{"formula": "rutile GeO2", "case": "tungsten on the germanium site (W_Ge), total magnetic moment 1 μB for q = +1 and 2 μB for q = 0", "xc": "r²SCAN", "remark": "one charge would lose its carrier to a band; from an extrapolated curve; such values missed their lab check", "relaxation energy (charge 0, from the geometry of charge +1) [eV]": 0.69, "Huang Rhys factor (charge 0, from the geometry of charge +1)": 8.5}
{"formula": "α-Al2O3", "case": "tellurium on the oxygen site (Te_O), μ_tot(q = +3) = 1 μB, μ_tot(q = +2) = 0 μB, q = +2 in a metastable atomic configuration", "xc": "DD-r2SCAN", "remark": "one charge is never the lowest (negative U); such values missed their lab check", "relaxation energy (charge +3, from the geometry of charge +2) [eV]": 1.64, "Huang Rhys factor (charge +3, from the geometry of charge +2)": 40, "effective phonon energy (charge +3, along the +3/+2 configuration coordinate) [meV]": 34, "relaxation energy (charge +2, from the geometry of charge +3) [eV]": 1.65, "Huang Rhys factor (charge +2, from the geometry of charge +3)": 45, "effective phonon energy (charge +2, along the +3/+2 configuration coordinate) [meV]": 30}